Computed values

Formula	System	Functional	Remark	Result
a single Bi adatom at a close-packed step of Rh(100)	-	transition-state theory on r2SCAN+rVV10 with PBEsol's prefactor	this method missed its lab check on barriers; the program warned about an electronic state; the slab's magnetism may be an artefact; the prefactor is assumed, and may be tenfold off	rate constant k(25 °C) per path for descent of the step by the exchange mechanism 4.7e-14 s⁻¹; rate constant k(100 °C) per path for descent of the step by the exchange mechanism 6.6e-09 s⁻¹; rate constant k(250 °C) per path for descent of the step by the exchange mechanism 0.0048 s⁻¹; rate constant k(400 °C) per path for descent of the step by the exchange mechanism 8.5 s⁻¹
a-Ga-Zn-O (cation ratio Ga:Zn = 1:5)	Zn atom (bonded to 4 O; 3.87 Å from the defect) at an O vacancy holding one H (charge +1; as H on metal; the missing O was bonded to 4 Zn; nearest metals Zn at 1.9 Å, Zn at 2.0 Å, Zn at 2.0 Å, Zn at 2.4 Å and Zn at 3.1 Å)	HSE06 on r2SCAN geometries	such values missed their lab check; a learned potential made the glass	⁶⁷Zn NMR quadrupolar coupling parameter C_Q -14.4 MHz
elemental silicon (Si)	Bi on a lattice site next to Au on a lattice site, net spin 0 μB at charge 0 and 1 μB at charge -1	HISS	the spin is unsure; such barriers missed their lab check, and real ones can be far lower	E$_b$,n (classical, CC diagram, q = 0 before capture) 0.49 eV; activation barrier for capture of an electron at charge 0, Marcus model 0.34 eV; hole capture barrier from Marcus theory (initial charge state -1) 1.03 eV
a single N adatom on Ag(100)	-	transition-state theory on r2SCAN+rVV10	this method missed its lab check on barriers	per-path rate constant for hopping in the lowest-barrier direction at 25 °C 1.1e-05 s⁻¹; per-path rate constant for hopping in the lowest-barrier direction at 100 °C 0.039 s⁻¹; per-path rate constant for hopping in the lowest-barrier direction at 250 °C 440 s⁻¹; per-path rate constant for hopping in the lowest-barrier direction at 400 °C 78000 s⁻¹
a-In-Zn-O (cation ratio In:Zn = 1:1)	O atom (bonded to 1 In and 2 Zn; 3.40 Å from the defect) at an O vacancy with one H 4.2 Å away (charge +1; as H on metal; the missing O was bonded to 3 In and 1 Zn; the metals nearest to the vacant site are In at 2.0 Å, In at 2.3 Å, In at 2.5 Å, Zn at 2.6 Å and Zn at 2.6 Å)	r²SCAN	not checked against measurements; a learned potential made the glass; without the cell's charged background, about 0.2 eV higher per unit of positive charge; with the core hole its sign may differ	O 1s BE shift (initial state only) vs. mean O BE of the defect-free film -0.39 eV; initial-state oxygen 1s core-electron binding energy minus that of the same atom without the defect -0.03 eV
bare Ir(111) substrate	ordered monolayer of the carboxylic acid C3H6O2 (R-COOH → RCOO* + ½ H2, R = ethyl), 4.49 molecules per nm², 2 per cell	rev-vdW-DF2	this kind of calculation missed its lab check	film thickness from the topmost atom of the uncoated substrate to the topmost atom of the monolayer, ignoring hydrogen 4.5 Å
monoclinic gallia	In atom occupying a Ga lattice site next to a Be atom occupying a Ga lattice site, charge +1, spin 1, on the Ga site with 4 O at a mean 1.84 Å and the Ga site with 6 O at a mean 2.00 Å, about C1 symmetry, nucleus: Ga with 6 O at 1.91 to 2.16 Å, 2.16 Å from the atom with the most spin	r2SCAN on HSE06 geometries	the isotropic part lacks core polarization; in a test radical the isotropic part was over 25% off the all-electron value	A$_{iso}$(⁶⁹Ga) -18.5 MHz; ⁶⁹Ga anisotropic hyperfine parameter b (A∥ = a + 2b) -0.46 MHz
α-cristobalite SiO2(101) with 4.9 single silanols per nm²	reaction O-GaMe2* + AcOH → O-GaMe(OAc)* + CH4 (co-reactant's ligand exchange; following O-H* + GaMe3 → O-GaMe2* + CH4; the grafted Ga is bonded to one O and one OH of the surface), 1.63 nm² cell	HSE06-D3(BJ)//r2SCAN+rVV10 with a CCSD(T) cluster correction	not checked against measurements; includes a rearrangement after desorption	desorption energy of the gaseous byproduct -0.18 eV